First-principles data

crystal & symmetry & theory & result \\
\hline
triclinic strontium iron oxide Sr$_2$Fe$_3$O$_8$ & P$\bar{1}$, No. 2 & r2SCAN meta-GGA & ΔH$_f$ -2.06 eV per atom \\
NaCl-type LaSe & - & r2SCAN meta-GGA & 300 K resistivity of 8-nm-wide square nanowires calculated with the r²SCAN functional 34.5 μΩ·cm \\